DFT results

We ran SevenNet-l3i5 (machine-learned potential) on TiAl$_4$C$_4$ [P-3m1, no. 164] and found that its compression modulus is 168 GPa.